First-principles data

- wurtzite ZnO (P6_3mc), Ag incorporated on the Zn sublattice complexed with an O vacancy defect, charge 0, spin 1/2, about Cs symmetry, nucleus: Ag with 3 O at 2.33 to 2.34 Å, part of the defect and with the most spin: DD-PBE0 on HSE06 geometries (remark: transition-metal guests' couplings missed their lab check; this charge is never the stable one) axial ¹⁰⁷Ag hyperfine coupling b (A∥ = a + 2b) -12.0 MHz